Simulation summary

At the PBEsol on HSE06 geometries level, substitutional aluminum on the gallium site next to zinc on the gallium site (AlGa–ZnGa) in InGaZnO4 in P2/m, No. 10 (Ga and Zn ordered in rows, charge 0, spin 1/2, about Cs symmetry, nucleus: In with 6 O at 2.15 to 2.23 Å, 4.42 Å from the atom with the most spin, mean of 2 alike) (remark: the sign means little, as η is near 1) shows a NQCC of ¹¹⁵In of 146 MHz. According to PBEsol on HSE06 geometries, substitutional manganese on the indium site (MnIn) in cubic In2O3 (charge 0, spin 2, on the In site with 6 O at a mean 2.19 Å, about C2 symmetry, nucleus: In with 6 O at 2.13 to 2.25 Å, 3.31 Å from the atom with the most spin, mean of 2 alike) has a NQCC of ¹¹⁵In of 106 MHz and a Voronoi spin population of the atom of 0.008 electrons.